Q: What does r2SCAN+rVV10//rev-vdW-DF2 give for C2H5 on PF3-precovered Ir(111) (2.9 PF3/nm²) (A = 1.03 nm²) (remark: the same calculation in rev-vdW-DF2 missed its lab check on clean surfaces)?
A: The formation energy relative to CH4(g) and H2(g) is 0.78 eV and the adsorption energy penalty vs. the clean surface (positive = weaker binding) is 0.00 eV.